BaSrRuSnO6 (space group I-4, tetragonal) by r²SCAN (remark: doubtful: it includes the strain energy of another functional's geometry) → enthalpy of mixing ΔH_mix from the I4/m end members Sr2RuSnO6 and Ba2RuSnO6 7.002 meV per atom